Crystal & Case & Method & Remark & Mo Bader charge (ground state) [e] & Atoms-in-molecules (AIM) charge on Mo with the core vacancy present and its charge counted [e] \\
\hline
bare Mo(110) & surface Mo atom (bonded to H and 10 Mo, and to C and Si of the adsorbate; 0.1 Å above the adsorbate-free surface's top heavy atom; one of 2 alike) beside reacted SiMe3Cl (split into C3H9Si (on Mo) and Cl (on Mo)), coverage 0.89 per nm² & r²SCAN on r²SCAN+rVV10 geometries & other products may be lower & 0.13 & -0.32 \\